{"formula": "SiO2 (100) (I-42d) grown on Th3P4 (110)", "xc": "r²SCAN+rVV10", "work of separation [J/m^2]": 1.68, "potential step due to the interface dipole [eV]": 0.61}
{"formula": "Mo2N (101) grown on LaLuO3 (111)", "xc": "r²SCAN+rVV10", "remark": "this method failed a lab check: work of separation", "work of separation [J/m^2]": 2.22}
{"formula": "NiTe2 (0001) grown on Si (111)", "xc": "r²SCAN+rVV10", "remark": "this method failed a lab check: work of separation", "work of separation [J/m^2]": 1.56}
{"formula": "PbS (100) grown on SiC2N4 (100)", "xc": "r²SCAN+rVV10", "work of separation [J/m^2]": 0.16, "shortest distance across the interface [angstrom]": 3.24, "potential step due to the interface dipole [eV]": 0.21}